Computed values

LiSn$_2$P$_2$ (space group No. 166) | vdW-DF3-opt2 | density ρ 4.68 g cm⁻³ | formation energy with respect to competing phases 8 meV/atom | N(E$_F$) 0.31 per eV per atom
Na$_2$ZnTe$_2$ (space group No. 72) | r²SCAN | density ρ 4.21 g cm⁻³ | formation energy with respect to competing phases 8 meV/atom | crystal binding energy relative to isolated atoms 2.53 eV atom⁻¹
Hf$_4$MoIr$_3$ (space group No. 139) | r²SCAN | density ρ 16.53 g cm⁻³ | formation energy with respect to competing phases 3 meV/atom | crystal binding energy relative to isolated atoms 7.43 eV atom⁻¹ | N(E$_F$) 0.34 per eV per atom
Zn7Ni8TiO16 (space group R-3m) | r²SCAN+U | density ρ 6.69 g cm⁻³ | formation energy with respect to competing phases 153 meV/atom | N(E$_F$) 0.10 per eV per atom
LuZnFeO$_4$ (space group No. 160) | r²SCAN+U | density ρ 7.03 g cm⁻³ | formation energy with respect to competing phases 32 meV/atom
Pd$_6$SnSb (space group No. 123) | r²SCAN | density ρ 11.32 g cm⁻³ | formation energy with respect to competing phases 31 meV/atom | crystal binding energy relative to isolated atoms 4.23 eV atom⁻¹ | N(E$_F$) 0.45 per eV per atom
Sr2NdBiO6 (space group P21/c) | r²SCAN | density ρ 6.65 g cm⁻³ | formation energy with respect to competing phases -25 meV/atom
ScAsTe (space group Pnma) | rev-vdW-DF2 | density ρ 6.17 g cm⁻³ | formation energy with respect to competing phases -18 meV/atom
Hf$_2$Ge (space group No. 62) | r²SCAN | density ρ 12.16 g cm⁻³ | formation energy with respect to competing phases 130 meV/atom | crystal binding energy relative to isolated atoms 6.12 eV atom⁻¹ | N(E$_F$) 0.59 per eV per atom
Zr$_{27}$Ti$_{26}$MoC$_{54}$ (space group No. 2) | r²SCAN | density ρ 5.90 g cm⁻³ | formation energy with respect to competing phases 64 meV/atom | crystal binding energy relative to isolated atoms 7.32 eV atom⁻¹ | N(E$_F$) 0.15 per eV per atom
MnRh$_2$Se$_4$ (space group No. 12) | r²SCAN+rVV10 | density ρ 7.04 g cm⁻³ | formation energy with respect to competing phases 29 meV/atom | crystal binding energy relative to isolated atoms 4.31 eV atom⁻¹
CdSnSbP (space group No. 24) | r²SCAN+rVV10 | density ρ 5.40 g cm⁻³ | formation energy with respect to competing phases 44 meV/atom | crystal binding energy relative to isolated atoms 2.85 eV atom⁻¹
RuHg$_7$As$_{16}$ (space group No. 1) | r²SCAN+rVV10 | density ρ 7.78 g cm⁻³ | formation energy with respect to competing phases 160 meV/atom | crystal binding energy relative to isolated atoms 2.43 eV atom⁻¹
Y$_6$Fe$_2$In (space group No. 71) | r²SCAN | density ρ 5.29 g cm⁻³ | formation energy with respect to competing phases 42 meV/atom | crystal binding energy relative to isolated atoms 4.19 eV atom⁻¹ | N(E$_F$) 0.75 per eV per atom
CaAuGe (space group No. 62) | r²SCAN | density ρ 8.16 g cm⁻³ | formation energy with respect to competing phases -46 meV/atom | crystal binding energy relative to isolated atoms 3.92 eV atom⁻¹ | N(E$_F$) 0.24 per eV per atom
Mn₃YBa₂O₈ (space group #123) | r²SCAN | density ρ 6.18 g cm⁻³ | formation energy with respect to competing phases 14 meV/atom | crystal binding energy relative to isolated atoms 5.64 eV atom⁻¹ | N(E$_F$) 0.12 per eV per atom